First-principles data

Compound & Symmetry & Case & Method & Remark & Result \\
\hline
orthorhombic Co-Ag-Cu compound CoAg₂Cu & Pmm2 & Zn_Cu, 1 in 8 & SOGGA & - & average DOS within approximately ±0.4 eV of the Fermi level 0.936 states/eV per atom; spin polarization around the Fermi energy -66.62 %; total spin moment per cell 13.14 μB; highest spin magnetic moment among all atomic sites 1.722 μB \\
orthorhombic Cu₂SiS₃(100) surface & Cmc2₁ & 16.2 Å film & HSEsol & doubtful: it includes the strain energy of another functional's geometry & E_surf 0.24 J/m2 \\
cubic copper tin antimonide (CuSnSb) & F4̄3m & (110) surface, 6.9 Å film & WC & - & work function 4.33 eV \\
CaCu6Al6 & C2/m & neutral Al-on-Cu antisite (site 1 of 2), 26-atom cell & r2SCAN+D3(BJ)-ATM & - & average DOS within approximately ±0.4 eV of the Fermi level 0.239 states/eV per atom \\
Ta2MoPd & P4/mmm & (110) surface, 4.6 Å film & DFT-PBEsol & - & average DOS within approximately ±0.2 eV of the Fermi level 0.956 states/eV per atom \\
rhombohedral zinc hafnium nitride (ZnHfN₂) & R3̄m & (112̄0) surface, 8.3 Å film & vdW-DF3-opt1 & doubtful: it includes the strain energy of another functional's geometry & E_surf 1.56 J/m2 \\
Ca8BiSb5 & I-4 & Sn substituting for Sb (site 1 of 2), 1 in 10 & AM05 & - & substitution energy E_sub 1.20 eV \\
monoclinic ordered NiSe₁.₅S₀.₅ & C2/m & - & rVV10 & - & average DOS within approximately ±0.4 eV of the Fermi level 0.517 states/eV per atom; VRH shear modulus G 26.54 GPa; E_VRH 69.46 GPa; isotropic Poisson ratio (VRH) 0.309 \\
cubic FrKScAgCl₆ & F4̄3m & - & DFT-PBEsol & doubtful & average electron effective mass 2.51 m0 \\
LaTa2N4 & Cmcm & neutral N vacancy (next to 2 Ta), 42-atom cell & DFT-HSE06 & - & average DOS within approximately ±0.4 eV of the Fermi level 0.174 states/eV per atom \\
orthorhombic Ca-Ni-Pd-Ga compound CaNi₃PdGa₆ & Amm2 & - & PET-OMat-S (machine-learned potential) & - & bulk modulus K 101 GPa \\
tetragonal Hf-Zr-Ag compound HfZrAg & P4/mmm & - & MACE-MPA-0 (machine-learned potential) & - & atomic volume 21.0 Å³/atom \\